1. Co 5-atom cluster on α-cristobalite SiO₂(101) with 4.9 Cl per square nanometre, unreacted on the surface: r2SCAN+rVV10 (remark: this method missed its lab check; rests on an intact structure that is metastable against reacting with the surface; the flat form may be barely stable, or a saddle; the heaped form may be barely stable, or a saddle) E(heaped or upright) − E(flat-lying) -0.85 eV